AlCaNY2 [P4/mmm, no. 123] was studied in DFT-r2SCAN, where its quadrupole coupling size (N) equals 0.136 MHz and its highest NQR line (N) equals 0.102 MHz.
The 193Ir Mössbauer parameters of Ir3Zr [P63/mmc, no. 194] was studied in DFT-r2SCAN, where its isomer shift against Ir metal (Ir) equals 0.60 mm/s.